Within PBE0, ScAuO2 (R-3m) (at 10 GPa) is found to have a calculated bandgap energy of 3.1 eV.

Na2TiCr2O7 (Fmmm) was studied in PBE+U, where its ΔE_f equals -2.4 eV atom⁻¹.

FePdB (Cm) was studied in MACE-MPA-0 (machine-learned potential), where its isotropic shear modulus μ (Hill approximation) equals 69.45 GPa and its E_VRH equals 187.8 GPa.

Within PET-OMat-S (machine-learned potential), SnGe3 (P63mc) (+3% uniaxial strain along [0001]) is found to have an E_strained − E_unstrained of 6.835 meV/atom and a σ (uniaxial, tension positive) of 2.720 GPa.